Compound & Symmetry & Case & Method & Result & expt. \\
\hline
InBr & Cmcm & - & r²SCAN+rVV10 & density ρ 5.20 g/cm3; atomisation energy per atom 2.81 eV per atom & density 4.96 g/cm³ (orthorhombic, 298 K) \\
CaPd2Si2 & I4/mmm & - & r²SCANh & calculated band gap 0.00 eV & - \\
Hf3SbN & Cmcm & - & r²SCAN & G 78 GPa; E 201 GPa & - \\
Hf2TiN3 & P63mc & (0001)-oriented surface, sites: 2 & RPA, on RPBE's structures & CO adsorption energy E_ads calculated within the random-phase approximation (RPA) -2.42 eV & - \\
CsAuSe2 & P4/mbm & - & r²SCAN & G 11 GPa; E 29 GPa & - \\
Lu3Ni2Ga4 & P-6 & - & r²SCAN & average volume per atom 17.4 Å3/atom & - \\
Ta2VIr & Fm-3m & - & r²SCAN & formation energy per atom -0.43 eV per atom & - \\
wurtzite InSb & - & - & the study of doping limits (r²SCAN+rVV10, against HSE06's band edges) & n-type doping limit (E_CBM − EF) -0.71 eV; p-type doping limit above the VBM -0.77 eV; minimum of the electron and hole doping limits -0.77 eV & - \\
K3Ca2Cl7 & I4/mmm & (001)-oriented surface & r²SCAN+rVV10 & γ_surf 0.21 J/m² & - \\
BiNi2Te2 & P63/mmc & (0001) surface & RPBE & RPBE Ead(COOH) 0.66 eV; RPBE Ead(HCOO) 0.59 eV; E_ads(COOH) − E_ads(HCOO) (RPBE) 0.074 eV & - \\
Cu2GeTe3 & Imm2 & neutral missing Te atom & r²SCAN & change in net magnetic moment per vacancy 0.00 μ_B & - \\
Ca2CuSi3 & Fmmm & - & r²SCAN & G 58 GPa; E 138 GPa & - \\